thermal ALD of Cu on Cu(111) from [Cu(iPr-amd)]2, then O3, then H2, doses: 10 Pa for 2 s then 100 Pa for 10 s then 100 Pa for 10 s, with 5 s purges, iPr-amd: N,N'-diisopropylacetamidinate | a mean-field microkinetic model on RPBE//rev-vdW-DF2 (worse than guessing on published processes) (remark: this model missed its lab check; the precursor already loosens a ligand as it lands; the model has no sink for the precursor's carbon, so any that stays limits growth; saturation is unsure, as dense layers rebuild the surface; no growth of Cu, with solid CuO favoured; that may be false, as this functional puts deposition too far uphill) | net growth per cycle (GPC) of Cu at 100 °C: 0.00 atoms/nm² | net growth per cycle (GPC) of Cu at 200 °C: 0.00 atoms/nm²